Compound & Space group & Functional & Remark & Highest zone-center phonon [cm⁻¹] \\
\hline
Ni6SbS2 & I4mm & PET-OMat-S (machine-learned potential) & without LO-TO splitting & 422 \\